- SrS2 (I4/mcm): r²SCAN mass per unit volume 3.49 g cm⁻³, cohesion energy 4.19 eV/atom
- Li2BeSi (No. 194): GGA-PBEsol mass per unit volume 1.56 g cm⁻³, D(EF) 0.10 per eV per atom
- Ba2Cu2HfSe5 (No. 12): r2SCAN+rVV10 mass per unit volume 6.59 g cm⁻³, formation energy ΔEcp relative to the most competing phases -6 meV per atom, cohesion energy 4.80 eV/atom
- AgIO4 (No. 88): r2SCAN+rVV10 mass per unit volume 5.99 g cm⁻³, formation energy ΔEcp relative to the most competing phases 142 meV per atom, cohesion energy 2.85 eV/atom; vs lab value: density = 5.57 g/cm³
- In2(CH3)4(B12H12) (No. 12): r2SCAN+rVV10 mass per unit volume 1.94 g cm⁻³, cohesion energy 4.15 eV/atom
- TlAlTiO4 (Imm2): r²SCAN mass per unit volume 4.78 g cm⁻³, formation energy ΔEcp relative to the most competing phases 48 meV per atom, cohesion energy 5.84 eV/atom
- PtP2I2 (No. 14): r2SCAN+rVV10 mass per unit volume 6.11 g cm⁻³, formation energy ΔEcp relative to the most competing phases 87 meV per atom, cohesion energy 3.62 eV/atom
- TiGeSb (No. 129): r²SCAN mass per unit volume 7.13 g cm⁻³, formation energy ΔEcp relative to the most competing phases -3 meV per atom, cohesion energy 4.15 eV/atom, D(EF) 0.41 per eV per atom
- TaNS (Pmmn): r²SCAN mass per unit volume 6.97 g cm⁻³, formation energy ΔEcp relative to the most competing phases -11 meV per atom, cohesion energy 6.38 eV/atom
- orthorhombic Pb2Sb2O7 (No. 46): r²SCAN mass per unit volume 8.24 g cm⁻³, formation energy ΔEcp relative to the most competing phases 3 meV per atom, cohesion energy 4.29 eV/atom
- L12 TiAl3 (Pm-3m): r²SCAN mass per unit volume 3.44 g cm⁻³, formation energy ΔEcp relative to the most competing phases 32 meV per atom, D(EF) 0.55 per eV per atom; vs lab value: TiAl3 (I4/mmm): density = 3.36 g/cm³
- Na4Te3 (No. 166): r2SCAN+rVV10 mass per unit volume 3.51 g cm⁻³, formation energy ΔEcp relative to the most competing phases 31 meV per atom, cohesion energy 2.65 eV/atom